Calculated properties

- Rb3PdC2F in P4/mmm: r2SCAN+rVV10 with independent particles and HSE06's gap, where absorption reaches 1 per μm (remark: by direct transitions alone, 0.25 eV above the indirect gap) absorption onset (α = 1 μm⁻¹) 2.19 eV
- cadmium diarsenide in Pna2_1, no. 33: r2SCAN+D4 with independent particles and r2SCAN+D4's gap, where absorption reaches 1 per μm absorption onset (α = 1 μm⁻¹) 1.42 eV
- KCuTiTe3 in C222_1, no. 20: an independent-particle absorption spectrum (r2SCAN, shifted to HSE06's gap) (remark: by direct transitions alone, 0.24 eV above the indirect gap) absorption onset (α = 1 μm⁻¹) 1.60 eV
- Cs2CdTiSe4 in Imm2, no. 44: r2SCAN with independent particles and HSE06's gap, where absorption reaches 1 per μm absorption onset (α = 1 μm⁻¹) 3.13 eV
- Y6PdBr10 in P-1, no. 2: r2SCAN+rVV10 with independent particles and HSE06's gap, where absorption reaches 1 per μm (remark: by direct transitions alone, 0.15 eV above the indirect gap) absorption onset (α = 1 μm⁻¹) 0.87 eV
- Rb3Sn2Br9 in P3m1, no. 156: r2SCAN+rVV10 with independent particles and HSE06's gap, where absorption reaches 1 per μm (remark: by direct transitions alone, 0.20 eV above the indirect gap) absorption onset (α = 1 μm⁻¹) 1.30 eV
- NbTeCl in R3m, gap: HSE06, wavelength: 589, thickness: 500: r2SCAN+rVV10 with independent particles and HSE06's gap, where absorption reaches 1 per μm (remark: by direct transitions alone, 0.57 eV above the indirect gap) absorption onset (α = 1 μm⁻¹) 2.05 eV
- Na3NbSeS3 in R3m: an independent-particle absorption spectrum (r2SCAN+D3, shifted to HSE06's gap) absorption onset (α = 1 μm⁻¹) 2.58 eV, ion-clamped dielectric constant within the independent-particle approximation (IPA) 5.64, difference in optical absorption threshold between polarizations 0.01 eV, computed blueshift of the optical absorption onset from the electronic band gap 0.00 eV